(NH$_{2}$ + H)/Si(100)-(2×1) with one pair on every dimer and all pairs oriented alike along the row, band of the bend of SiH bonded to three Si (6 modes per cell) at the reacting site before the step N-H* + HfCl4 → N-HfCl3* + HCl, supercell cross-section 1.2 nm² / r2SCAN+rVV10 / intensity-weighted centroid of the harmonic frequencies: 616 1/cm / harmonic frequency with H replaced by D: 455 1/cm
otherwise hydrogen-terminated 4H-SiC(11$\bar{2}$0) surface, band of the bend of SiH bonded to three C (mixed with the motion of the slab's own bonds; skeletal bend at C bonded to four Si; the 2nd highest in wavenumber of 3 such; 8 modes per cell) at the reacting site after the step SiH4(g) → SiH3* + H* (at two bonded surface atoms (bare Si and bare C)), supercell cross-section 1.1 nm² / PBEsol (remark: the product may have lower forms; less sure, as it couples to atoms that were held) / intensity-weighted centroid of the harmonic frequencies: 772 1/cm
hydroxylated monoclinic HfO2(-111), with 2.3 terminal OH, 2.3 bridging OH and 2.3 H2O per nm², band of the wag of OH2 bonded to Hf (mixed with the rock of OH2 bonded to Hf; bend of OH bonded to two Hf; the lower in wavenumber of 2 such; one mode per cell), 1.3 nm² cell / PBEsol (remark: such values missed their lab check in r2SCAN+rVV10) / harmonic wavenumber: 716 1/cm
(0001) face of beta-Si$_{3}$N$_{4}$ carrying 6.0 NH$_{2}$ sites and 6.0 NH sites per nm², band of the antisymmetric C-H stretch of CH3 bonded to Si (4 modes per cell) at the reacting site after the step N-H* + SiMe3Cl → N-SiMe2Cl* + CH4, supercell cross-section 1.5 nm² / rev-vdW-DF2 (remark: such values missed their lab check in r2SCAN+rVV10; the product may have lower forms) / intensity-weighted centroid of the harmonic frequencies: 3022 1/cm
gallium mononitride (GaN), ($\mathrm{Si_{Ga}}$ + $\mathrm{Li_{Ga}}$) complex, charge -1, Cs symmetry, local vibrational mode: the 4th highest of 5 found about its light atoms, in a phonon gap / r2SCAN (remark: its lab check passed, but had no case like this; further local modes may be missing) / harmonic wavenumber: 404 1/cm / ω$_{harm}$ (defect ²⁸Si → ³⁰Si): 398 1/cm
amorphous SiO2 with 4.1 OH per nm², band of the twist of CH2 bonded to C and Si (mixed with the rock of CH3 bonded to C; the higher in wavenumber of 2 such; one mode per cell) at the reacting site after the step O-H* + Si(nPr)Cl3 → O-Si(nPr)Cl2* + HCl, 1.5 nm² cell / rev-vdW-DF2 (remark: such values missed their lab check in r2SCAN+rVV10; one small patch, and a learned potential made the glass; the product may have lower forms) / harmonic wavenumber: 1193 1/cm
α-aluminum(III) oxide, ($\mathrm{O_{i}}$ + $\mathrm{Ga_{Al}}$) complex, charge 0, C1 symmetry, local vibrational mode: the only one, mainly a stretch of O-O / HSE06 at r2SCAN's lattice (remark: its lab check passed, but had no case like this) / harmonic wavenumber: 1108 1/cm
ordered Hf$_{0.5}$Zr$_{0.5}$O$_{2}$ (Pc), ($\mathrm{H_{i}}$ + $\mathrm{Va_{Zr}}$) complex, polar orthorhombic phase, Hf and Zr in alternate (001) planes, charge -1, C1 symmetry, local vibrational mode: the highest of 3, mainly a stretch of O-H / RPBE at r2SCAN's lattice / harmonic wavenumber: 3418 1/cm
indium gallium zinc oxide (InGaZnO$_{4}$) (P2/m), ($\mathrm{Zn_{Ga}}$ + $\mathrm{Si_{Ga}}$) complex, Ga and Zn ordered in rows, charge 0, C1 symmetry, local vibrational mode: the highest of 4 / PBEsol at r2SCAN's lattice (remark: its lab check passed, but had no case like this) / harmonic wavenumber: 881 1/cm
wurtzite AlN (P63mc), interstitial H next to interstitial H, charge 0, C3v symmetry, local vibrational mode: the 2nd highest of 3, a rattling of H2 mixed with its rotation, which is far from harmonic, 2-fold degenerate / RPBE at r2SCAN's lattice / harmonic wavenumber: 1299 1/cm